{"compound": "Hg2Zn2S3Se", "space_group": "P3m1", "system": "Sb_S (next to 1 Hg and 3 Zn), 1 of 12 replaced", "method": "PBEsol+D3", "calculated largest gap near EF [eV]": 0.240, "calculated E_LUMO − E_HOMO [eV]": 0.000}
{"compound": "ordered Mg0.75Cd0.25F2", "space_group": "P2/m", "method": "DFT-PBE", "calculated largest gap near EF [eV]": 4.945, "calculated E_LUMO − E_HOMO [eV]": 4.945}
{"compound": "rutile titanium(IV) oxide", "system": "O_i^{×}, 24 atoms per supercell", "method": "DFT-r2SCAN", "calculated largest gap near EF [eV]": 2.453, "calculated E_LUMO − E_HOMO [eV]": 2.453, "experimental value": "undoped TiO2 (rutile, P42/mnm): band gap = 3.05 eV (approximate)"}
{"compound": "thallium tetrafluoroaluminate", "space_group": "I4/mcm", "method": "HSEsol", "calculated largest gap near EF [eV]": 5.332, "calculated E_LUMO − E_HOMO [eV]": 5.332}
{"compound": "tetragonal PbTiO3", "space_group": "P4mm", "method": "PW91", "calculated largest gap near EF [eV]": 1.983, "calculated E_LUMO − E_HOMO [eV]": 1.983}
{"compound": "KYF2I2", "space_group": "R3m", "system": "Se_I (6-fold site), 1 of 8 replaced", "method": "DFT (LDA)", "calculated largest gap near EF [eV]": 0.896, "calculated E_LUMO − E_HOMO [eV]": 0.000}
{"compound": "Li2O", "space_group": "Fm-3m", "system": "Pb substituting for Li, 1 in 16", "method": "r2SCAN+D3(BJ)", "calculated largest gap near EF [eV]": 2.423, "calculated E_LUMO − E_HOMO [eV]": 0.000, "experimental value": "undoped Li2O (Fm-3m): band gap = 8.0 eV (single crystal)"}
{"compound": "Ga3AlAs4", "space_group": "I222", "system": "neutral Al vacancy, under +0.5% of biaxial strain in the (100) plane, 32-atom cell", "method": "rev-vdW-DF2", "calculated largest gap near EF [eV]": 0.451, "calculated E_LUMO − E_HOMO [eV]": 0.000, "experimental value": "Ga0.75Al0.25As (alloy, F-43m): band gap = 1.81 eV (film, 300 K, direct, reflectivity)"}